We ran AM05 on Li4AsH (space group I41/a) (-2.25% uniaxial strain along [001], other dimensions held) and found that its hole mass (harmonic mean over directions) is 1.023 m_e, its energy relative to the unstrained cell is 2.146 meV/atom and its uniaxial stress, positive in tension is -1.632 GPa. We ran PW91 on BaSr2MgGe2O8 (space group P-3m1) (remark: doubtful) and found that its hole mass (harmonic mean over directions) is 1.823 m_e.